Calculated properties

Task: estimate the LAK on r2SCAN geometries result for a Zn atom (bonded to 4 O at 1.92 to 2.06 Å) in amorphous mixed oxide of indium, gallium and zinc in the atomic proportions 2:1:2 (defect-free, quenched sample 5) (remark: such values missed their lab check; a learned potential made the glass).
Answer: ⁶⁷Zn quadrupolar coupling constant C_Q -20.4 MHz

Task: estimate the binary-encounter-Bethe (BEB) theory on G0W0 levels//ωB97X-D3(BJ) result for gaseous GeMeCl3 (name: trichloro(methyl)germane) (remark: this method missed its lab check).
Answer: total electron ionization (EI) cross-section maximum 16.2 Å²

Q: What does r2SCAN+rVV10 give for an F atom (bonded to 2 La of the surface) of reacted F2 (split into 2 × F (on La)) on bare hexagonal La2O3(0001) (coverage 0.83 per nm²) (remark: other products may be lower)?
A: The minimum F–La bond distance to the substrate is 2.33 Å, the d_max(F–La_surf) is 2.38 Å and the height relative to the topmost heavy atom of the surface before adsorption is 0.7 Å.

Q: What does r2SCAN-D4//ωB97X-D3(BJ) give for the gas-phase ion-pair formation e⁻ + Nb(O)H(OiPr)2 → NbO(OiPr)2⁺ + H⁻ + e⁻ (remark: not checked against measurements)?
A: The minimum energy thermochemically required for the reaction at 0 K is 9.17 eV.